Be4Cl3F5 (P1) by DFT-r2SCAN -> formation energy from the elements -2.78 eV atom⁻¹
La4BiO4I (C2/m) by r2SCAN+rVV10 -> formation energy from the elements -3.11 eV atom⁻¹
monoclinic Sr2As2O3Se2 (C2/c, monoclinic) by DFT-r2SCAN -> formation energy from the elements -1.81 eV atom⁻¹
monoclinic RbAlTe2O8 (C2/m, monoclinic) by DFT-r2SCAN -> formation energy from the elements -1.53 eV atom⁻¹
triclinic Fe8Ge3O16 (P1, triclinic) by r2SCAN+U -> formation energy from the elements -1.70 eV atom⁻¹
trigonal Ba2(BO3)Br (P-3m1, trigonal) by DFT-r2SCAN -> formation energy from the elements -2.96 eV atom⁻¹
tetragonal Ce2LuIr3Sb3 (cerium lutetium iridium antimonide) (I-4m2, tetragonal) by DFT-PBE -> formation energy from the elements -0.80 eV atom⁻¹
TaMoC (P31m) by DFT-r2SCAN -> formation energy from the elements -0.42 eV atom⁻¹
triclinic Ca6Ti6GeF40 (P-1, triclinic) by r2SCAN+U -> formation energy from the elements -3.75 eV atom⁻¹
Y2Ni17 (R-3m) by DFT-PBE -> formation energy from the elements -0.20 eV atom⁻¹
cubic AgSe2 (silver selenide) (Pa-3, cubic) by DFT-r2SCAN -> formation energy from the elements -0.09 eV atom⁻¹
SrMnBiF (P4/nmm) by DFT-r2SCAN -> formation energy from the elements -1.92 eV atom⁻¹
cubic MnRuOsSb (manganese ruthenium osmium antimonide) (F-43m, cubic) by DFT-r2SCAN -> formation energy from the elements -0.03 eV atom⁻¹
BaLa2O4 (Fd-3m) by DFT-r2SCAN -> formation energy from the elements -3.41 eV atom⁻¹
Nb4N5 (I4/m) by DFT-r2SCAN -> formation energy from the elements -1.23 eV atom⁻¹
orthorhombic Sr-Ca-Cu compound SrCa3Cu2 (Amm2, orthorhombic) by DFT-r2SCAN -> formation energy from the elements -0.06 eV atom⁻¹